Computed values

Au4I3Cl in #25
functional: DFT-r2SCAN
electronic contribution to the dielectric constant from r2SCAN: 6.07

BeIn2Te4 in #82
functional: r2SCAN+rVV10
computed band gap: 1.33 eV

NiFeS in #63
functional: r2SCAN+rVV10
average volume per atom: 15.0 Å3/atom

CaH(NH2) in #109
functional: DFT-r2SCAN
average volume per atom: 12.3 Å3/atom

LiBiS2 in #141
functional: HSE06+D3
magnetic moment per atom: 0.00 μB per atom

VMnB in #63
functional: DFT-r2SCAN
average volume per atom: 10.5 Å3/atom

CsKHfO3 in #63
functional: DFT-HSE06
computed direct gap E_g^dir: 5.16 eV

MnNb2O7 in #15
functional: r2SCAN+U
average volume per atom: 11.1 Å3/atom